Relaxed structures from a DFT study of interstitial H near the interface of HfO2 on In-terminated InP(001)

They can include metastable forms and reference structures, such as a clean host or a free molecule. Learned potentials proposed many of the starting structures, and made any amorphous part.

A periodic cell (H3Hf40In48O91P40, charge -1), relaxed in r2SCAN:
222
Lattice="11.8136 0 0 0 11.8136 0 -0.8021 0.7051 27.9106" pbc="T T T"
In 11.585 8.989 0.116
O 1.489 1.603 0.233
H 9.582 10.456 0.202
In 8.929 5.798 0.3
In 5.268 9.39 0.269
In 8.811 0.208 0.605
In 11.575 3.259 0.66
In 2.723 0.148 1.173
P 7.071 4.521 1.56
P 1.394 4.903 1.65
P 4.058 7.628 1.653
P 10.054 7.615 1.661
P 6.97 10.613 1.77
P 4.351 1.911 1.884
P 1.044 10.358 2.014
P 10.109 1.76 2.118
In 5.628 6.101 3.028
In 8.491 9.064 3.126
In 2.673 3.361 3.209
In 11.579 6.143 3.164
In 8.466 3.233 3.32
In 2.656 8.957 3.349
In 5.639 0.246 3.355
In 11.536 0.172 3.46
P 7.06 7.55 4.624
P 1.278 1.749 4.72
P 4.199 4.738 4.706
P 10.041 4.706 4.698
P 9.96 10.467 4.741
P 7.099 1.702 4.834
P 1.151 7.54 4.807
P 4.117 10.54 4.761
In 11.506 3.167 6.147
In 2.656 0.225 6.228
In 8.574 0.169 6.237
In 5.585 3.21 6.206
In 2.68 6.104 6.229
In 8.539 6.133 6.174
In 5.618 9.023 6.164
In 11.479 9.052 6.217
P 4.126 1.721 7.685
P 10.075 1.651 7.675
P 1.16 4.629 7.656
P 7.076 4.653 7.697
P 4.133 7.595 7.706
P 10.013 7.572 7.683
P 7.099 10.476 7.674
P 1.148 10.552 7.681
In 8.561 3.12 9.113
In 2.615 3.175 9.141
In 11.503 6.101 9.136
In 5.614 11.999 9.064
In 5.582 6.102 9.195
In 8.565 9.017 9.188
In 2.61 9.058 9.155
In 11.502 11.985 9.214
P 4.131 10.566 10.548
P 7.09 1.606 10.575
P 1.164 1.714 10.641
P 10.037 4.594 10.578
P 1.124 7.583 10.647
P 4.025 4.666 10.667
P 7.095 7.541 10.666
P 10.084 10.419 10.698
In 5.528 3.074 11.954
In 5.584 9.089 12.016
In 2.677 12.038 12.023
In -0.258 3.25 12.118
In 8.578 6.001 12.106
In 8.537 11.89 12.056
In 2.515 6.134 12.211
In -0.338 8.905 12.308
P 10.014 1.66 13.409
P 6.994 4.492 13.428
P 4.099 7.712 13.531
P 1.322 10.522 13.506
P 4.155 1.641 13.59
P 7.03 10.481 13.576
P 9.98 7.324 13.732
P 0.955 4.773 13.762
In 2.832 3.442 14.738
In 11.355 11.835 14.69
In 8.31 2.844 14.817
In 5.621 6.122 14.753
In 8.394 8.872 14.999
In 2.974 9.373 15.1
In 5.75 12.089 15.081
O 10.167 10.168 15.169
O 4.007 5.065 15.58
O 9.504 4.273 15.819
In 11.048 5.994 15.75
O 7.238 1.437 15.921
O 7.07 7.163 15.863
O 4.491 10.597 16.037
H 2.133 8.94 16.527
O -0.375 7.918 16.713
O -0.186 11.764 16.746
O 2.553 3.083 16.782
O 0.989 5.632 17.098
Hf 10.715 9.821 17.051
O 8.615 9.004 17.151
Hf 3.203 5.115 17.442
O 5.089 1.123 17.613
O 7 3.556 17.676
Hf 8.93 4.047 17.711
O 10.284 5.722 17.84
O 3.001 7.118 17.844
O 6.838 11.19 17.816
O 9.13 1.998 17.85
O 0.036 2.737 17.899
Hf 7.168 7.375 17.851
Hf 4.853 10.824 17.983
Hf 7.137 1.464 18.157
Hf 3.399 1.982 18.215
Hf 0.982 7.52 18.238
O 5.434 6.262 18.348
O 5.812 8.772 18.285
O 0.594 9.513 18.34
Hf 10.944 1.037 18.364
O 4.429 3.81 18.351
O 9.782 11.065 18.362
O 2.947 11.75 18.408
Hf 0.104 4.48 18.712
O 7.845 5.563 18.847
Hf 8.12 10.123 19.076
O 2.064 4.819 19.161
Hf 6.018 4.509 19.417
Hf 4.225 7.638 19.445
O 8.485 7.932 19.381
O 9.963 4.083 19.479
O 3.988 9.748 19.555
O 0.471 11.875 19.602
Hf 1.877 10.41 19.682
O 6.37 2.542 19.857
Hf 9.538 6.273 19.916
O -0.226 6.847 19.865
O 7.768 12.215 19.911
O 2.137 8.153 19.964
O 3.106 2.437 20.121
O 10.384 1.45 20.441
O 4.102 5.615 20.515
O 0.325 4.029 20.707
O 6.831 9.79 20.678
O 9.514 10.043 20.654
O 5.053 12.05 20.676
Hf 2.309 4.31 21.134
Hf 10.93 11.448 21.225
O 0.53 9.879 21.325
Hf 6.799 1.328 21.423
Hf 10.237 3.254 21.397
O 4.852 7.98 21.394
O 6.459 4.965 21.451
Hf 4.991 10.161 21.465
O 2.834 11.079 21.48
O 9.261 5.146 21.561
Hf 3.425 1.233 21.735
Hf 0.927 7.806 21.756
O 8.272 2.665 22.075
Hf 8.259 9.868 22.205
O 2.047 2.68 22.275
O 1.782 5.971 22.328
Hf 4.978 6.106 22.342
O 5.056 2.063 22.505
O 8.116 7.966 22.516
O 0.428 12.235 22.563
O 6.765 11.331 22.684
O 9.673 11.283 22.842
O 2.307 8.772 22.952
O -0.624 3.271 23.094
O 3.934 4.49 23.113
Hf 7.831 4.526 23.087
O -0.463 7.81 23.05
Hf 1.608 10.675 23.251
O 4.612 10.211 23.438
O 2.733 0.749 23.711
Hf 0.76 2.059 23.772
O 6.457 6.035 23.852
O 8.974 5.879 23.953
O 3.974 6.834 24.102
O 6.598 3.222 24.278
O -0.115 10.099 24.318
Hf 4.676 2.988 24.387
Hf 2.08 5.765 24.403
O 8.273 9.728 24.42
Hf 8.021 7.614 24.487
O 1.847 3.736 24.642
O 10.774 1.148 24.726
Hf 6.302 10.79 24.668
O 8.983 3.619 24.791
O 6.002 8.541 24.765
Hf 3.695 8.837 24.782
O 5.215 0.879 24.932
O 0.125 5.967 24.877
Hf 9.944 11.06 24.866
Hf -0.224 8.136 25.1
O 2.427 10.414 25.115
O 1.882 7.691 25.27
O 7.957 12.051 25.256
Hf 10.165 5.183 25.456
Hf 7.849 2.198 25.625
O 9.801 7.314 25.634
Hf 5.403 6.512 25.679
Hf 3.394 12.142 25.729
O 1.332 1.452 25.76
O 5.051 4.57 25.958
H 10.129 9.437 26.012
O 4.809 10.459 26.112
O 3.651 2.454 26.283
O -0.312 3.703 26.379
O 7.217 6.833 26.391
Hf -0.622 1.498 26.634
Hf 1.782 3.414 26.619
O 2.362 5.334 26.621
O 4.13 7.792 26.62
O 10.875 11.417 26.856
O 9.308 2.028 27.033
O 0.294 8.337 27.173
O 6.696 2.251 27.283
O 9.499 5.186 27.403
In 2.065 7.25 27.514
O 3.117 11.682 27.703
In 5.093 3.454 27.807

A periodic cell (H3Hf40In48O91P40, charge -1), relaxed in r2SCAN:
222
Lattice="11.8136 0 0 0 11.8136 0 -0.8021 0.7051 27.9106" pbc="T T T"
In 9.199 5.544 0.114
O 1.14 1.812 0.23
In 5.424 9.037 0.172
In 11.599 8.869 0.283
In 8.876 0.178 0.625
H 9.898 10.489 0.674
In 2.731 0.041 0.835
In 11.53 3.223 0.851
P 7.178 4.518 1.484
P 4.024 7.505 1.645
P 4.218 1.887 1.721
P 10.024 7.434 1.651
P 7.014 10.486 1.655
P 1.317 4.917 1.77
P 1.087 10.38 1.941
P 10.017 1.762 2.203
In 5.655 6.039 2.993
In 5.587 0.179 3.142
In 8.501 9.005 3.085
In 2.663 3.305 3.203
In 11.529 6.129 3.286
In 2.679 8.94 3.3
In 11.538 0.157 3.418
In 8.388 3.239 3.371
P 7.05 7.521 4.603
P 1.257 1.721 4.716
P 4.209 4.689 4.678
P 9.974 10.426 4.694
P 4.125 10.532 4.696
P 6.991 1.628 4.75
P 9.99 4.673 4.76
P 1.156 7.578 4.81
In 5.609 9.015 6.127
In 2.661 0.199 6.199
In 11.49 3.133 6.164
In 5.561 3.158 6.198
In 2.688 6.094 6.19
In 8.503 6.13 6.205
In 11.476 9.061 6.235
In 8.541 11.96 6.154
P 10.028 1.617 7.649
P 1.156 4.63 7.631
P 7.089 10.471 7.642
P 4.101 1.695 7.687
P 7.043 4.622 7.694
P 4.127 7.59 7.683
P 10 7.576 7.687
P 1.15 10.556 7.686
In 8.548 3.111 9.111
In 2.601 3.178 9.133
In 11.5 6.1 9.128
In 5.613 11.989 9.057
In 5.565 6.097 9.189
In 2.608 9.049 9.152
In 8.551 9.031 9.183
In 11.482 11.986 9.206
P 4.129 10.562 10.548
P 7.071 1.608 10.579
P 1.141 1.726 10.632
P 10.024 4.599 10.572
P 1.118 7.582 10.649
P 4.007 4.67 10.666
P 7.082 7.549 10.657
P 10.063 10.433 10.703
In 5.516 3.087 11.962
In 5.58 9.092 12.03
In 2.674 12.056 12.008
In -0.264 3.269 12.124
In 8.568 6.02 12.106
In 8.524 11.911 12.075
In 2.507 6.137 12.226
In -0.344 8.921 12.304
P 9.992 1.698 13.42
P 6.971 4.527 13.43
P 4.095 7.719 13.545
P 1.311 10.548 13.491
P 4.14 1.656 13.598
P 7.018 10.497 13.596
P 9.979 7.341 13.738
P 0.941 4.787 13.781
In 11.363 11.883 14.68
In 8.304 2.914 14.835
In 2.814 3.448 14.764
In 5.608 6.136 14.802
In 8.402 8.896 15.006
In 2.947 9.389 15.09
In 5.733 12.107 15.102
O 10.191 10.2 15.165
O 3.968 5.092 15.61
In 10.997 6.036 15.802
O 7.208 1.505 15.906
O 9.473 4.336 15.859
O 7.079 7.177 15.887
O 4.422 10.639 16.049
H 2.076 8.912 16.486
O -0.165 11.848 16.739
O 2.493 3.1 16.815
O -0.408 7.969 16.753
Hf 10.734 9.897 17.047
O 0.942 5.679 17.141
O 8.606 9.063 17.145
Hf 3.112 5.144 17.451
O 5.037 1.182 17.585
O 6.975 3.655 17.659
O 6.784 11.256 17.733
Hf 8.905 4.124 17.765
O 9.097 2.081 17.867
O 10.23 5.782 17.881
O 2.972 7.148 17.874
Hf 7.16 7.417 17.878
O -0.059 2.864 17.954
Hf 4.807 10.881 17.986
Hf 7.095 1.541 18.109
Hf 3.38 2.042 18.258
Hf 0.951 7.572 18.269
O 5.789 8.829 18.267
O 9.728 11.176 18.255
Hf 10.916 1.118 18.35
O 4.379 3.88 18.355
O 5.442 6.326 18.368
O 0.614 9.572 18.357
O 2.924 11.813 18.471
Hf 0.039 4.595 18.809
O 7.818 5.62 18.948
Hf 8.089 10.212 18.978
O 2.019 4.875 19.218
Hf 5.974 4.568 19.448
Hf 4.226 7.676 19.447
O 8.467 7.998 19.386
O 9.899 4.189 19.585
O 3.955 9.79 19.57
O 0.434 11.905 19.571
Hf 1.86 10.458 19.74
O 6.329 2.591 19.808
O 7.723 12.262 19.828
O -0.263 6.85 19.875
O 2.118 8.185 20
Hf 9.465 6.354 20.064
O 3.111 2.514 20.177
O 10.363 1.519 20.449
O 4.12 5.657 20.511
O 9.522 10.141 20.528
O 6.811 9.815 20.602
O 5.005 12.104 20.638
O 0.279 4.093 20.798
Hf 2.295 4.349 21.183
Hf 10.941 11.511 21.203
Hf 6.779 1.379 21.376
Hf 10.209 3.307 21.448
O 4.858 8.01 21.397
O 0.528 9.922 21.374
Hf 4.994 10.227 21.439
O 6.451 4.958 21.482
O 2.832 11.14 21.596
O 9.241 5.182 21.723
Hf 3.418 1.297 21.78
Hf 1.01 7.822 21.804
O 8.232 2.698 22.061
Hf 8.266 9.846 22.055
O 1.954 2.72 22.296
Hf 5.004 6.128 22.34
O 1.823 5.993 22.421
O 8.323 7.908 22.404
O 5.096 2.119 22.458
O 0.478 12.36 22.461
O 6.776 11.389 22.577
O 9.71 11.195 22.794
O -0.472 7.676 22.988
O 3.893 4.53 23.055
O 2.263 8.774 23.075
Hf 7.808 4.515 23.21
O 11.104 3.374 23.251
Hf 1.5 10.755 23.349
O 4.678 10.174 23.406
O 6.538 6.064 23.826
O 3.09 1.185 23.907
Hf 0.782 2.056 23.856
O 4.037 6.82 24.141
O 8.125 9.769 24.162
Hf 4.475 2.935 24.342
O 6.455 3.299 24.339
O 9.109 5.827 24.28
O -0.081 9.951 24.33
Hf 8.105 7.672 24.411
Hf 2.236 5.668 24.492
Hf 6.349 10.788 24.583
H 1.1 12.133 24.591
O 8.851 3.339 24.693
O 2.212 3.593 24.741
O 6.089 8.469 24.716
O 10.753 0.901 24.751
Hf 3.747 8.838 24.777
Hf 9.877 10.81 24.803
O 0.186 5.842 24.856
O 5.507 0.911 25.042
Hf -0.134 7.975 24.977
Hf 10.427 4.526 25.122
O 2.572 10.468 25.093
O 1.98 7.591 25.396
O 9.775 8.456 25.415
O 8.009 11.878 25.352
Hf 7.588 2.017 25.581
O 0.014 3.05 25.723
Hf 5.528 6.571 25.697
Hf 3.59 12.08 25.879
O 4.886 4.7 25.971
O 4.931 10.395 26.041
O 7.4 6.823 26.341
O 3.787 2.386 26.378
O 1.604 1.059 26.585
Hf -0.676 1.201 26.646
Hf 1.857 3.216 26.74
O 4.304 7.875 26.657
O 10.674 11.039 26.722
O 2.167 5.197 26.79
O 9.296 1.856 26.967
O 9.865 4.978 27.096
O 0.13 8.2 27.124
O 6.729 2.278 27.359
In 1.858 7.11 27.63
In 5.118 3.53 27.783
O 3.46 11.483 27.828

A periodic cell (H3Hf40In48O91P40, charge -1), relaxed in r2SCAN:
222
Lattice="11.8136 0 0 0 11.8136 0 -0.8021 0.7051 27.9106" pbc="T T T"
In 4.93 9.105 0.132
O 1.361 1.615 0.207
In 9.128 5.627 0.189
In 11.72 8.795 0.204
In 8.529 0.03 0.636
In 11.418 3.013 0.702
In 2.739 0.167 1.151
P 7.201 4.449 1.538
P 1.24 4.729 1.637
P 10.05 7.506 1.653
P 6.754 10.367 1.728
P 4.085 7.305 1.788
P 4.336 1.922 1.903
P 1.12 10.286 1.966
P 9.952 1.517 2.112
In 5.683 5.914 3.137
In 8.398 8.949 3.091
In 2.59 3.296 3.232
In 11.535 6.017 3.198
In 5.589 0.131 3.32
In 2.7 8.789 3.331
In 8.45 3.099 3.353
In 11.497 11.834 3.439
P 1.223 1.62 4.707
P 10.006 4.588 4.73
P 7.072 7.435 4.68
P 9.917 10.328 4.717
P 7.039 1.583 4.833
P 4.171 4.585 4.76
P 1.123 7.45 4.8
P 4.078 10.439 4.761
In 11.493 3.062 6.163
In 2.672 6.03 6.23
In 8.534 6.027 6.226
In 5.602 8.942 6.166
In 11.45 8.949 6.219
In 2.616 11.932 6.229
In 8.559 11.887 6.214
In 5.547 3.072 6.253
P 4.077 1.604 7.715
P 10.041 1.564 7.679
P 1.146 4.552 7.655
P 7.039 4.556 7.718
P 4.115 7.527 7.714
P 10.001 7.489 7.715
P 7.085 10.402 7.676
P 1.108 10.462 7.69
In 8.548 3.052 9.128
In 5.607 11.921 9.081
In 2.603 3.114 9.153
In 5.567 6.041 9.205
In 11.509 6.032 9.152
In 2.596 8.994 9.163
In 8.554 8.96 9.199
In 11.485 11.921 9.221
P 7.067 1.554 10.59
P 1.142 1.663 10.648
P 10.021 4.545 10.586
P 4.116 10.503 10.564
P 4.006 4.618 10.68
P 1.119 7.529 10.666
P 7.075 7.497 10.676
P 10.063 10.376 10.714
In 5.525 3.047 11.97
In 5.577 9.049 12.041
In 2.679 12.006 12.024
In -0.258 3.223 12.124
In 8.575 5.976 12.111
In 8.533 11.867 12.074
In 2.516 6.096 12.238
In -0.335 8.88 12.311
P 9.995 1.663 13.416
P 6.983 4.487 13.438
P 1.315 10.505 13.511
P 4.145 1.62 13.601
P 4.097 7.682 13.566
P 7.019 10.469 13.589
P 9.979 7.312 13.734
P 0.941 4.747 13.779
In 11.372 11.864 14.679
In 8.331 2.89 14.843
In 2.822 3.418 14.752
In 5.634 6.11 14.8
In 8.409 8.879 14.992
In 2.973 9.373 15.102
In 5.77 12.108 15.088
O 10.177 10.197 15.156
O 3.989 5.056 15.583
In 11.017 6.017 15.775
O 7.237 1.489 15.924
O 9.5 4.318 15.863
O 7.104 7.167 15.877
O 4.474 10.62 16.027
H 2.125 8.964 16.541
O -0.389 7.967 16.705
O -0.188 11.844 16.741
O 2.503 3.093 16.806
Hf 10.712 9.883 17.041
O 0.964 5.677 17.11
O 8.621 9.059 17.145
Hf 3.14 5.136 17.423
O 5.069 1.18 17.573
O 7.003 3.651 17.67
Hf 8.933 4.111 17.768
O 3.014 7.14 17.825
O 6.822 11.263 17.773
O 9.108 2.07 17.894
O -0.065 2.86 17.932
O 10.257 5.785 17.879
Hf 7.201 7.423 17.863
Hf 4.842 10.885 17.957
Hf 7.107 1.546 18.141
Hf 3.406 2.042 18.236
Hf 0.991 7.583 18.2
O 4.407 3.882 18.333
O 5.475 6.335 18.337
O 5.832 8.83 18.262
O 0.583 9.576 18.33
O 9.751 11.158 18.302
Hf 10.928 1.109 18.362
O 2.935 11.813 18.4
Hf 0.075 4.588 18.781
O 7.852 5.631 18.925
Hf 8.108 10.207 19.021
O 2.051 4.881 19.189
Hf 5.991 4.597 19.438
Hf 4.258 7.692 19.408
O 8.509 8.009 19.393
O 3.984 9.803 19.52
O 9.931 4.194 19.587
O 0.456 11.937 19.591
Hf 1.87 10.476 19.662
O 6.303 2.62 19.822
O -0.205 6.872 19.835
O 2.148 8.211 19.92
O 7.727 12.304 19.882
Hf 9.53 6.359 20
O 3.092 2.512 20.142
O 10.398 1.527 20.485
O 4.169 5.647 20.487
O 6.797 9.853 20.613
O 9.492 10.169 20.599
O 5.008 12.147 20.638
O 0.319 4.095 20.763
Hf 2.323 4.341 21.153
Hf 10.955 11.51 21.237
O 0.543 9.932 21.314
Hf 6.775 1.447 21.401
O 4.856 8.031 21.361
Hf 4.971 10.258 21.411
Hf 10.251 3.32 21.458
O 6.508 5.031 21.467
O 2.834 11.138 21.468
O 9.321 5.265 21.72
Hf 1.014 7.831 21.698
Hf 3.403 1.304 21.76
O 8.25 2.783 22.023
Hf 8.202 9.949 22.12
O 1.989 2.725 22.297
O 1.848 6.02 22.334
Hf 5.022 6.165 22.325
O 5.039 2.143 22.516
O 8.202 8.029 22.498
O 6.719 11.463 22.587
O 0.429 12.307 22.592
O 9.681 11.245 22.829
O -0.471 7.745 22.887
O 2.322 8.81 22.93
O 3.951 4.559 23.065
O -0.589 3.399 23.207
Hf 7.884 4.658 23.155
Hf 1.622 10.731 23.24
O 4.645 10.221 23.391
O 2.732 0.804 23.717
O 6.528 6.088 23.836
Hf 0.779 2.106 23.895
O 4.03 6.837 24.119
O 9.094 6.005 24.313
O 8.013 9.912 24.258
O -0.055 10.046 24.288
Hf 4.657 3.055 24.418
O 6.608 3.303 24.356
Hf 2.218 5.72 24.407
O 9.011 3.49 24.545
Hf 8.03 7.805 24.48
Hf 6.234 10.961 24.607
O 10.85 0.94 24.739
O 2.184 3.644 24.669
O 5.995 8.486 24.747
O 0.175 5.927 24.756
Hf 3.739 8.856 24.761
Hf 9.877 10.838 24.804
O 5.21 0.958 24.913
Hf -0.148 8.052 24.871
O 2.465 10.439 25.069
Hf 10.422 4.727 25.214
O 1.938 7.68 25.216
O 7.977 12.125 25.216
O 9.772 8.651 25.34
Hf 7.908 2.212 25.648
Hf 5.508 6.575 25.699
Hf 3.404 12.145 25.768
O 1.439 1.276 25.874
O -0.059 3.288 25.855
O 5.012 4.642 25.966
O 4.809 10.461 26.052
O 3.716 2.462 26.374
O 7.351 6.91 26.39
Hf -0.572 1.212 26.627
O 2.228 5.325 26.643
O 4.21 7.794 26.629
Hf 1.848 3.357 26.662
O 10.672 11.095 26.766
O 9.503 2.143 26.961
O 0.024 8.027 27.02
O 9.754 5.066 27.133
O 6.744 2.247 27.301
In 2.016 7.352 27.457
H 2.308 9.348 27.464
O 3.229 11.773 27.74
In 5.128 3.475 27.823
H 8.55 11.208 27.805

A periodic cell (H3Hf40In48O91P40, net moment 1 μB), relaxed in r2SCAN:
222
Lattice="11.8136 0 0 0 11.8136 0 -0.8021 0.7051 27.9106" pbc="T T T"
In 9.136 5.553 0.149
In 11.587 8.729 0.128
O 1.371 1.678 0.207
In 5.291 9.292 0.248
H 9.573 10.44 0.209
In 8.806 0.172 0.579
In 11.572 3.139 0.748
H 0.003 11.448 0.907
In 2.764 0.184 1.143
P 7.15 4.496 1.487
P 10.014 7.455 1.634
P 4.012 7.562 1.602
P 1.341 4.869 1.665
P 6.951 10.578 1.743
P 0.858 10.535 1.78
P 4.344 1.945 1.868
P 10.025 1.723 2.134
In 5.64 6.076 2.969
In 8.469 9.02 3.082
In 2.649 3.359 3.228
In 11.55 6.083 3.213
In 5.618 0.22 3.329
In 8.422 3.224 3.34
In 2.616 8.945 3.273
In 11.477 0.21 3.544
P 7.039 7.529 4.594
P 1.266 1.75 4.745
P 4.208 4.736 4.678
P 10.002 4.675 4.725
P 9.934 10.42 4.725
P 4.069 10.531 4.715
P 7.056 1.68 4.824
P 1.123 7.553 4.777
In 5.589 9.019 6.13
In 2.645 0.205 6.239
In 5.561 3.2 6.21
In 11.486 3.163 6.184
In 2.678 6.119 6.197
In 8.507 6.128 6.183
In 11.464 9.04 6.232
In 8.548 11.963 6.224
P 1.158 4.647 7.642
P 10.047 1.631 7.671
P 4.104 1.714 7.684
P 7.05 4.646 7.697
P 4.12 7.599 7.688
P 9.989 7.567 7.684
P 1.129 10.544 7.685
P 7.07 10.466 7.656
In 8.545 3.119 9.114
In 2.601 3.184 9.14
In 11.494 6.107 9.137
In 5.604 11.999 9.063
In 5.563 6.108 9.194
In 8.546 9.026 9.187
In 2.6 9.054 9.158
In 11.487 11.984 9.222
P 4.122 10.566 10.546
P 7.075 1.61 10.574
P 1.149 1.723 10.636
P 10.024 4.6 10.571
P 4.01 4.674 10.666
P 1.115 7.586 10.651
P 7.077 7.551 10.662
P 10.064 10.426 10.701
In 5.522 3.09 11.957
In 5.575 9.097 12.027
In 2.672 12.049 12.015
In -0.268 3.264 12.118
In 8.567 6.017 12.101
In 8.53 11.909 12.066
In 2.506 6.14 12.223
In -0.345 8.919 12.31
P 9.997 1.692 13.416
P 6.982 4.518 13.43
P 4.094 7.716 13.541
P 1.31 10.543 13.503
P 4.15 1.65 13.585
P 7.023 10.499 13.582
P 9.979 7.332 13.73
P 0.941 4.78 13.771
In 2.817 3.435 14.737
In 11.359 11.879 14.686
In 8.312 2.902 14.834
In 5.614 6.133 14.783
In 8.399 8.889 14.987
In 2.96 9.389 15.088
In 5.755 12.12 15.083
O 10.178 10.199 15.156
O 3.984 5.067 15.583
In 11.013 6.005 15.771
O 7.234 1.489 15.921
O 9.493 4.318 15.868
O 7.091 7.171 15.867
O 4.47 10.62 16.02
H 2.121 8.94 16.518
O -0.393 7.943 16.708
O -0.183 11.826 16.746
O 2.508 3.077 16.791
Hf 10.716 9.865 17.035
O 0.959 5.651 17.12
O 8.622 9.043 17.142
Hf 3.138 5.112 17.424
O 5.067 1.156 17.573
O 7.001 3.622 17.679
Hf 8.932 4.087 17.77
O 3.005 7.117 17.83
O 6.823 11.239 17.772
O 9.111 2.045 17.897
O -0.053 2.83 17.937
O 10.258 5.763 17.899
Hf 7.193 7.396 17.854
Hf 4.843 10.857 17.954
Hf 7.11 1.518 18.136
Hf 3.399 2.015 18.224
Hf 0.984 7.554 18.205
O 4.403 3.85 18.332
O 5.47 6.304 18.337
O 5.826 8.803 18.253
O 0.588 9.548 18.328
O 9.757 11.132 18.307
Hf 10.932 1.083 18.367
O 2.937 11.783 18.407
Hf 0.074 4.557 18.785
O 7.847 5.601 18.923
Hf 8.112 10.174 19.011
O 2.049 4.842 19.195
Hf 5.99 4.559 19.428
Hf 4.254 7.663 19.405
O 8.503 7.977 19.383
O 3.988 9.772 19.524
O 9.929 4.155 19.589
O 0.461 11.904 19.599
Hf 1.873 10.438 19.66
O 6.301 2.58 19.827
O -0.206 6.85 19.856
O 2.148 8.179 19.928
O 7.731 12.265 19.886
Hf 9.521 6.33 19.998
O 3.09 2.471 20.142
O 10.4 1.492 20.49
O 4.161 5.616 20.484
O 6.802 9.811 20.609
O 9.507 10.114 20.591
O 5.006 12.102 20.644
O 0.313 4.055 20.772
Hf 2.318 4.287 21.151
Hf 10.955 11.468 21.232
O 0.545 9.888 21.321
Hf 6.769 1.393 21.391
O 4.858 7.996 21.366
Hf 4.977 10.216 21.422
Hf 10.243 3.283 21.454
O 6.499 4.986 21.466
O 2.833 11.083 21.48
Hf 3.381 1.251 21.749
O 9.306 5.217 21.715
Hf 0.99 7.785 21.688
O 8.242 2.733 22.029
Hf 8.213 9.889 22.103
O 1.97 2.663 22.299
O 1.832 5.974 22.335
Hf 5.019 6.126 22.309
O 5.01 2.087 22.516
O 8.221 7.966 22.486
O 6.71 11.39 22.594
O 0.43 12.253 22.602
O 9.657 11.239 22.805
O -0.478 7.689 22.903
O 2.298 8.746 22.956
O 3.922 4.52 23.052
Hf 7.867 4.608 23.143
O -0.61 3.374 23.231
Hf 1.627 10.674 23.245
O 4.614 10.181 23.407
O 2.731 0.744 23.746
O 6.528 6.061 23.834
Hf 0.751 2.047 23.907
O 4.038 6.794 24.102
O 8.058 9.835 24.244
O 6.561 3.266 24.318
O 9.096 5.935 24.299
O -0.066 9.991 24.251
Hf 4.617 2.985 24.39
Hf 2.23 5.656 24.373
Hf 8.056 7.737 24.47
O 8.97 3.426 24.564
Hf 6.253 10.863 24.602
O 10.848 0.893 24.748
O 2.186 3.576 24.658
O 0.189 5.873 24.771
O 6.006 8.476 24.761
Hf 3.729 8.796 24.764
Hf 9.894 10.807 24.776
O 5.224 0.892 24.922
Hf -0.118 8.01 24.87
O 2.448 10.356 25.111
Hf 10.436 4.647 25.162
O 1.96 7.591 25.242
O 7.951 12.019 25.254
O 9.802 8.545 25.397
Hf 7.825 2.136 25.586
Hf 5.498 6.539 25.687
O -0.073 3.2 25.837
Hf 3.4 12.075 25.765
O 1.438 1.203 25.915
O 4.974 4.61 25.937
O 4.828 10.423 26.092
O 3.724 2.376 26.382
O 7.349 6.858 26.37
Hf 1.859 3.272 26.647
O 4.17 7.754 26.619
Hf -0.597 1.172 26.665
O 2.237 5.226 26.66
O 10.684 11.021 26.689
O 9.409 1.989 26.939
O 0.206 8.148 27.031
O 9.818 5.028 27.118
O 6.755 2.259 27.287
In 2.031 7.17 27.468
O 3.14 11.601 27.75
In 5.133 3.465 27.789
